First-principles data

## monoclinic sodium iron oxide Na₈Fe₂O₇ [#14]
HSE06 hybrid DFT results
theoretical band-gap energy: 3.48 eV

## orthorhombic AgTeSe₂ [#31]
r2SCAN+rVV10 results
g(EF): 0.26 per eV per atom

## orthorhombic CsPSeS₂ [#71]
r2SCAN+rVV10 shifted to the HSE06 gap results
theoretical absorption onset energy minus bandgap: 0.14 eV
energy at which direct absorption first reaches 10 per micrometre: 3.04 eV
α_direct at λ = 589 nm: 0.00 per μm
limiting efficiency of a 0.5-micrometre-thick solar cell based on the direct absorption spectrum: 10.0 %

## BiMgAuTe3 [P21/m]
r2SCAN+rVV10 results
plasma frequency: 2.21 eV
Fermi-surface rms average of vF: 4.67 ×10⁵ m/s
electrical resistivity times electron MFP: 50.5 ×10⁻¹⁶ Ω m²
ωp,min: 0.99 eV
plasma frequency along the direction where it is highest: 2.62 eV
resistivity × MFP along the best axis: 33.0 ×10⁻¹⁶ Ω m²

## tetragonal CaCu₂Si₈O₂₀ [#114]
r2SCAN shifted to the HSE06 gap results
long-wavelength refractive index: 1.69
high-frequency dielectric constant ε∞: 2.86
index of refraction at 589 nm: 1.74
long-wavelength Δn: 0.202
birefringence Δn at 589 nm: 0.260
νd: 15

## triclinic ZnCo₂SbO₆ [#1]
r2SCAN+U results
occupation n_5p per Sb atom: 1.0
centroid of the occupied Sb 5p PDOS (E_VBM = 0): -5.43 eV
occupation n_2p per O atom: 5.1
centroid of the occupied O 2p PDOS (E_VBM = 0): -3.45 eV

## monoclinic sodium barium plutonium chloride Na₂BaPuCl₈ [#10]
r2SCAN+U results
Pu atomic magnetic moment μ(Pu): 3.87 μ_B

## orthorhombic Y₃GeSe₂ [#71]
r2SCAN meta-GGA results
spectral reflectance R(λ) at 450 nm: 31 %
spectral reflectance R(λ) at 550 nm: 31 %
spectral reflectance R(λ) at 633 nm: 31 %
spectral reflectance R(λ) at 650 nm: 30 %